{"compound": "HfTiBr5I", "space_group": "Cm", "method": "rVV10", "near-Fermi-level density of states (DOS, window half-width ≈ 0.4 eV) [states/eV per atom]": 0.430, "spin polarisation near the Fermi level [%]": 56.27, "largest atomic spin magnetic moment [μ_B]": 0.715}
{"compound": "YbCu2", "space_group": "P63/mmc", "system": "neutral Cu antisite on the Yb site (Cu_{Yb}), 36-atom supercell", "method": "hybrid DFT (HSE06)", "remark": "doubtful", "near-Fermi-level density of states (DOS, window half-width ≈ 0.4 eV) [states/eV per atom]": 0.380}